First-principles data

Compound; Case; Functional; Remark; Electric quadrupole coupling constant C_Q of the O-17 nucleus [MHz]
low-density amorphous structure of InGaZnO4 at 5.53 grams per cubic centimetre; "O atom (bonded to 2 In, 1 Ga and 1 Zn; 3.61 Å from the defect) at an O vacancy (charge 0; the missing O was bonded to 2 In and 2 Zn; nearest metals In at 1.6 Å, In at 1.9 Å, Zn at 2.4 Å, Zn at 3.1 Å and Ga at 3.6 Å)"; HSE06 on r2SCAN geometries; "such values missed their lab check; a learned potential made the glass"; 2.22
non-crystalline In–Ga–Zn oxide with [In]:[Ga]:[Zn] = 3:1:2; "O atom (bonded to 3 In and 1 Ga; 3.32 Å from the defect) at interstitial H (charge +1; as a hydroxyl; nearest metals In at 2.6 Å, In at 2.6 Å, In at 2.7 Å, Ga at 2.8 Å and Ga at 2.9 Å)"; HSE06 on r2SCAN geometries; "such values missed their lab check; a learned potential made the glass"; 2.65